compound	symmetry	system	method	remark	surface formation energy [J/m2]
anti-CdI2-type tantalum hemicarbide	-	(10$\bar{1}$0) face, film thickness 13.4 Å	rev-vdW-DF2	doubtful: it includes the strain energy of another functional's geometry	4.05
InAlO$_3$	#160	(11$\bar{2}$0) face, film thickness 6.5 Å	DFT-PBEsol	-	1.37